We ran DFT-r2SCAN on the 197Au Mössbauer spectrum of AuNaRb2F6 (I4/m) and found that its Au quadrupole splitting is -3.96 mm/s, its zz component of the Au electric-field-gradient tensor in its principal axis system is -37.3 ×10²¹ V/m² and its EFG asymmetry (Au) is 0.00.

We ran DFT-r2SCAN on the 193Ir Mössbauer spectrum of IrNd2NaO6 (P2_1/c) and found that its Ir quadrupole splitting is 4.33 mm/s, its zz component of the Ir electric-field-gradient tensor in its principal axis system is 28.0 ×10²¹ V/m² and its EFG asymmetry (Ir) is 0.14.